First-principles data

compound	functional	remark	Allen-Feldman thermal conductivity at 300 K [W/mK]	α(300 K) [mm²/s]
amorphous Hf47Zr40Ti13 oxide	r2SCAN+rVV10	a learned potential made the glass; this method failed its lab check; its conductivities tend to be low	0.952	0.360
amorphous TiO2–La2O3–SiO2 (57.5 mol% TiO2, 14.9 mol% La2O3, 27.6 mol% SiO2)	r2SCAN+rVV10	a learned potential made the glass; this method failed its lab check; its conductivities tend to be low	0.834	0.366
amorphous Ge23Sb11Ag10Te56	r2SCAN+rVV10	a learned potential made the glass; this method failed its lab check; its conductivities tend to be low	0.157	0.122
amorphous In2O3–GeO2 (55 mol% In2O3, 45 mol% GeO2)	r2SCAN+rVV10	a learned potential made the glass; this method failed its lab check; its conductivities tend to be low	0.715	0.294
amorphous Se57As43	r2SCAN+rVV10	a learned potential made the glass; this method failed its lab check; its conductivities tend to be low	0.155	0.114
amorphous Si0.52La0.25Zr0.23O1.56N0.21	r2SCAN+rVV10	a learned potential made the glass; this method failed its lab check; its conductivities tend to be low	0.708	0.341
amorphous silicon zirconium calcium oxynitride (Zr/(Si+Zr+Ca) = 0.2, Ca/(Si+Zr+Ca) = 0.07, N/(N+O) = 0.42)	r2SCAN+rVV10	a learned potential made the glass; this method failed its lab check; its conductivities tend to be low	0.863	0.429
amorphous SiO2–Al2O3 (73.4 mol% SiO2, 26.6 mol% Al2O3)	r2SCAN+rVV10	a learned potential made the glass; this method failed its lab check; its conductivities tend to be low	0.940	0.514
amorphous Zr0.57Al0.27Y0.16O1.53N0.17	r2SCAN+rVV10	a learned potential made the glass; this method failed its lab check; its conductivities tend to be low	1.03	0.412
amorphous Se39Te38Sb23	r2SCAN+rVV10	a learned potential made the glass; this method failed its lab check; its conductivities tend to be low	0.150	0.123
amorphous S70Sb22Ge8	r2SCAN+rVV10	a learned potential made the glass; this method failed its lab check; its conductivities tend to be low	0.173	0.127
amorphous Hf0.64Sc0.28Zr0.08O1.31N0.37	r2SCAN+rVV10	a learned potential made the glass; this method failed its lab check; its conductivities tend to be low	0.845	0.336